Simulation summary

Crystal & Space group & Case & Functional & Remark & Result \\
\hline
Ru$_2$CoCu & Pmmm & -1.5% equibiaxial strain in (001) & PBEsol & doubtful & DOS within ~0.2 eV of E$_F$ 1.375 states/eV per atom; Fermi velocity averaged over the Fermi surface 2.989 10⁵ m/s; E(ε) − E(0) 6.534 meV/atom; average in-plane normal stress (+ tensile, − compressive) -5.576 GPa \\
CuPt-ordered Ga2AsSb & R3m & -2.25% biaxial strain in the (0001) plane & PBEsol & doubtful: the average over energy may be far from the value at the Fermi level itself, and can even change the other way & DOS within ~0.2 eV of E$_F$ 0.028 states/eV per atom \\
PbSiGe2 & P-4m2 & - & LDA & - & bulk modulus B 62 GPa \\
MgGe$_2$SnO$_5$ & P3m1 & - & rVV10 & - & a-axis lattice constant 3.253 Å; c lattice constant 14.80 Å; D$_{calc}$ 4.508 g/cc; mean distance to the closest neighbouring atom 2.057 Å \\
TaVCSi & R3m & - & LDA & - & E$_{form}$ -0.47 eV per atom \\
ZrPtS$_3$Se & - & atomically thin sheet & PBE & - & E$_{form}$ -0.89 eV per atom \\
SnSiGe$_2$ & R3m & - & PBE & - & mean atomic volume 26.0 Å^3/atom \\
BaPbZr$_2$O$_6$ & Pmm2 & - & MACE-MPA-0 (machine-learned potential) & - & G$_{Hill}$ 64.71 GPa; VRH Young's modulus 167.8 GPa; VRH Poisson's ratio 0.296; v$_L$ (polycrystal) 5.758 km s⁻¹; polycrystalline transverse sound velocity 3.098 km s⁻¹; θ$_D$ from elastic constants 414.4 K \\